First-principles data

crystal; symmetry; case; theory; result; expt.
GdCoGe3; Pmn21; -; r2SCAN meta-GGA; "density of states within about 0.2 eV of the Fermi level 0.342 states/eV per atom; spin polarisation near the Fermi level -9.82 %; shear modulus (Hill average) 60.60 GPa; Young's modulus (Hill average) 151.5 GPa; largest spin moment on one atom 7.068 μB; energy relative to the I4mm structure 41.96 meV/atom"; -
Mn3Ta5; P4/mmm, No. 123; -; BLYP; density of states within about 0.2 eV of the Fermi level 0.395 states/eV per atom; -
LiMgIr4Sn4; Pmm2, No. 25; +0.75% biaxial strain in the (001) plane; DFT (PBEsol); "density of states within about 0.2 eV of the Fermi level 0.436 states/eV per atom; mean in-plane stress, positive in tension 1.289 GPa"; -
Sc4Pt3Zn; P4/mmm; +1.6% biaxial strain in the (001) plane; SG4; "density of states within about 0.2 eV of the Fermi level 0.558 states/eV per atom; mean in-plane stress, positive in tension 2.707 GPa"; -
hcp Ni; P6_3/mmc, No. 194; -; DFT (PBEsol); "density of states within about 0.2 eV of the Fermi level 2.007 states/eV per atom; mean Fermi velocity 1.949 10⁵ m/s; spin polarisation near the Fermi level -83.11 %; largest spin moment on one atom 0.599 μB"; Ni (fcc, Fm-3m): ordered moment = 0.6 μB (for Ni, 0 K, neutron diffraction)
Ti2W2AgCu5; P4mm, No. 99; -; r2SCAN meta-GGA; "density of states within about 0.2 eV of the Fermi level 0.426 states/eV per atom; spin polarisation near the Fermi level 8.92 %; largest spin moment on one atom 0.325 μB"; -
MgIr2Pb2; Pmmn, No. 59; on the lattice of MgIr2Sn2; MS1; density of states within about 0.2 eV of the Fermi level 0.416 states/eV per atom; -
W5Nb; P4/mmm, No. 123; -; DFT-LDA; density of states within about 0.2 eV of the Fermi level 0.435 states/eV per atom; -